Al deposited on Si(111) was studied in r²SCAN with HSE06 band edges, where its n-SBH equals 0.519 eV and its p-SBH equals 0.600 eV. As measured, Al on Si has a Schottky barrier for electrons of 0.75 eV (film, n-type, epitaxial metal layer) and a Schottky barrier for holes of 0.58 eV (p-type).